Simulation summary

[RPBE//r²SCAN+rVV10] W(110) (clean surface), reaction Hacac → acac* + H* (by O-H scission; Hacac = acetylacetone (enol)), 1.13 nm² periodic slab model (remark: not checked against measurements): reaction energy from the separated reactants to the adsorbed products = -1.90 eV
[RPBE] bcc Mo Σ5 (310)[001] symmetrical tilt grain boundary with Si impurity, one solute per 0.78 nm² of boundary area (remark: the same calculation in r2SCAN missed its lab check): min E_seg vs. substitutional solute in bulk Mo (E_seg < 0: segregation favored) = -0.53 eV
[r²SCAN+rVV10] Si0.5Ge0.5(100)-(2×1), with one H on each dimer atom, etch step (*Ge)(*GeH)(*Si)SiF + HF(g) + H2O(g) → (*GeH)(*Si)SiF2 + *GeH + H2O(g) (HF breaking the Si-Ge back bond, with H2O as the proton's relay), at the Si that starts bonded to F at 1.61, Si at 2.36, Ge at 2.39 and Ge at 2.46 Å, whose 2.39 Å bond breaks, 1.22 nm² cell (remark: one random arrangement of the alloy; the saddle covers only a later part of the step): Si-F distance at the transition state (a bond that the reaction forms) = 1.65 Å, O-H distance at the transition state (a bond that the reaction forms) = 0.98 Å, Ge-H distance at the transition state (a bond that the reaction forms) = 1.91 Å, scissile F–H bond length in the transition structure = 1.69 Å, scissile O–H bond length in the transition structure = 1.15 Å, scissile Si–Ge bond length in the transition structure = 3.18 Å
[rev-vdW-DF2] HCOO adsorbed on Ru(0001) precovered with 0.6 cymene per nm², 1.59 nm² cell, cymene: p-cymene (remark: this method missed its lab check on clean surfaces): formation energy E_f with respect to gaseous H2O, CH4 and H2 = 0.65 eV
[ωB97M-V//r²SCAN+rVV10] fluorinated α-Al2O3(0001), with 15.3 F per nm², reaction Al* + 3 F* + 2 Hhfac(g) → Al vacancy + AlF(hfac)2(g) + 2 HF(g) at a top Al atom (originally bonded to 3 O and 3 F), 1.37 nm² cell (remark: r2SCAN+rVV10 missed its lab check on which materials etch): net reaction energy per atom removed = 3.59 eV
[r²SCAN-D4//ωB97X-D3(BJ)] the gas-phase dissociative ionization e⁻ + i-C3F7CN → i-C3F7⁺ + CN + 2 e⁻, parent molecule: heptafluoroisobutyronitrile: thermochemical threshold at 0 K = 14.48 eV
[transition-state theory on optB88-vdW//r²SCAN+rVV10] amorphous SiO2 surface bearing 4.1 OH groups per nm², reaction O-H* + Mo(NMe2)4 → O-Mo(NMe2)3* + HNMe2 (Mo(NMe2)4 = tetrakis(dimethylamido)molybdenum) at a full inhibitor layer of (dimethylamino)trimethylsilane (bound by SiMe3(NMe2) + H* → SiC3H9* + C2H7N; 2.8 per nm²), less one molecule per cell,, lateral cell area 1.45 nm², under 10 Pa of gas (remark: not checked against measurements; from a constrained structure, not a true saddle; its electronic state is in doubt; one patch of a glass that a learned potential made; the slab has a lower form; with estimated vibrations): k_B T² d ln k/dT for the reaction from the adsorbed state at 250 °C = 0.97 eV, log10 k_fwd (k_fwd in s⁻¹, adsorbed reactant) at 250 °C = 0.5, lg(k_rev/s⁻¹), T = 250 °C = 1.8, base-10 logarithm of the reactive sticking coefficient, 250 °C = -10.0
[HSE06] ZrMoGe (Pnma), structure optimized with r2SCAN, axes chosen so that c > a > b: areal ballistic conductance for transport normal to the (001) plane = 0.319 ×10¹⁵ S/m², areal ballistic conductance for transport normal to the (100) plane = 0.349 ×10¹⁵ S/m², areal ballistic conductance for transport normal to the (010) plane = 0.252 ×10¹⁵ S/m², areal ballistic conductance for transport normal to the (110) plane = 0.267 ×10¹⁵ S/m², areal ballistic conductance for transport normal to the (101) plane = 0.330 ×10¹⁵ S/m², areal ballistic conductance for transport normal to the (011) plane = 0.258 ×10¹⁵ S/m²
[HSE06] GaN, substitutional B on the Ga site (B_Ga), charge +1, spin 1/2, about C3v symmetry, nucleus: B with 3 N at 1.53 Å, part of the defect, 2.75 Å from the atom with the most spin: ¹¹B nuclear quadrupole coupling eQV_zz/h = 3.68 MHz, EFG asymmetry (V_xx − V_yy)/V_zz = 0.00, Voronoi atomic spin population ρ = 0.000 electrons, net p-electron spin within the atom's projector augmented-wave sphere = -0.005 electrons
[r²SCAN molecular dynamics] H-passivated Si(111) (one H per top-layer Si) after substitution of F for H at 7.8 nm⁻², recoil ejection of F from the surface, one trajectory with 6.778 eV imparted along the outward normal to the topmost atom, F, held to the surface by 1 F-Si bond, 1.15 nm² surface cell at 0 K: instantaneous restoring force experienced by F at time 6.83 fs = 4.35 eV/Å, instantaneous restoring force experienced by F at time 15.28 fs = 3.21 eV/Å, instantaneous restoring force experienced by F at time 24.37 fs = 2.04 eV/Å, instantaneous restoring force experienced by F at time 38.71 fs = 1.01 eV/Å, instantaneous restoring force experienced by F at time 57.13 fs = 0.34 eV/Å
[LAK with a full core hole on r²SCAN geometries] amorphous multicomponent oxide with In, Ga and Zn cations in a mole ratio of 2:1:1, O atom (neighbours Zn at 1.89 Å (which has 4 O), Zn at 1.96 Å (4 O), In at 2.09 Å (5 O), Zn at 2.19 Å (5 O); 2.5 Å from the defect) at an O vacancy (charge +2; the missing O was bonded to 3 In and 1 Zn; nearest metals In at 2.1 Å, In at 2.4 Å, Zn at 2.5 Å, In at 2.8 Å and Zn at 3.1 Å), broadening width 1 eV, energies corrected to reproduce the experimental peak in ZnO (remark: not checked against measurements; a learned potential made the glass; includes a lasting rearrangement of the glass): oxygen K-edge photoabsorption cross section at peak 1 of 5 = 0.90 Mb, X-ray absorption cross-section σ at the 2nd of 5 O K-edge peaks = 0.92 Mb, maximum cross-section of the 3rd of 5 peaks in the O K-edge absorption spectrum = 0.45 Mb, O K-edge absorption cross section at the 4th of 5 peaks = 0.44 Mb, O K-edge absorption cross section at the 5th of 5 peaks = 0.45 Mb
[ωB97X-D3(BJ)] transition state of the gas-phase silylation Rh(C2H4)2Cp + SiH4 → Rh(C2H4)2(SiH3) + CpH, reaction step 2 of 2 on the singlet potential energy surface: distance between the H and C atoms that become bonded in the reaction = 1.48 Å, H–C Mayer BO (bond made in the reaction) = 0.37